## Cl4Mg5Na4Se5 (#31)
HSE06 results
calculated lowest direct bandgap: 3.31 eV

## CdCsScSe3 (#63)
an independent-particle absorption spectrum (r2SCAN, shifted to HSE06's gap) results
birefringence at 589 nm: 0.273
real refractive index (589 nm): 2.56
calculated absorption onset relative to the band gap: 0.07 eV

## H2TiZr (#47)
r²SCAN results
net magnetization: 0.00 μ_B/atom

## Cs2Ni3As3 (P-6m2)
r2SCAN+rVV10 results
formation energy from the elements: -0.42 eV atom⁻¹